First-principles data

formula	space group	system	theory	remark	result
cubic Mo₃Si (210) surface	Pm3̄n	outer planes as cut: Mo4Si/Mo/Si/Mo at depths of 0.0/0.5/1.1/1.6 Å	optB88-vdW//rev-vdW-DF2	not checked against measurements	surface energy per unit area (at mid-range chemical potentials) 2.98 J m-2
H-covered Ge(110)	-	neutral Al atom on Ge's site, 1.36 nm² cell	RPBE//r2SCAN+rVV10	r2SCAN+rVV10 missed its lab check	total-energy difference E_surface layer − E_6th layer 0.12 eV; segregation energy, 6th atomic layer → 2nd atomic layer (negative = favourable) 0.06 eV; total-energy difference E_3rd layer − E_6th layer 0.03 eV; segregation energy to the 4th atomic layer from the 6th (negative = energetically favored) 0.00 eV; segregation energy from the sixth atomic layer to the top atomic layer, with that site's H gone to the gas as ½ H2 (negative if favourable) 0.25 eV
[Cu(NH₂OH)(OH)] species in an aqueous medium	-	linear, singlet, ligand bound by 1 amine N, protonated at O on N; ligand, in any protonation state: hydroxylamine	ωB97M-V/SMD//B3LYP-D4 with no outer waters	-	Cu partial atomic charge (IAO) 0.68 e; NH₂OH ligand group charge from intrinsic atomic orbital analysis 0.13 e; net charge of the coordinated OH group in the intrinsic atomic orbital basis -0.81 e; intrinsic atomic orbital (IAO) charge of the most positive hydrogen 0.425 e
molybdenum substituted on the Al sublattice at the symmetric (101)[010] tilt grain boundary in θ-CuAl₂	-	solute coverage 1.08 atoms/nm²	r2SCAN + Landauer transport	this method missed its lab check on pure metals' clean boundaries; a lower structure of the clean boundary exists; may not be converged	excess specific resistance relative to the clean boundary 0.193 fΩ m²; RA 0.862 fΩ m²; R̄ 45.7 %; areal Landauer conductance 0.5304 ×10¹⁵ S/m²